Simulation summary

| compound | symmetry | functional | energy of formation [eV/atom] |
|---|---|---|---|
| BaAgCuCl5 | C2/c | r2SCAN+rVV10 | -1.54 |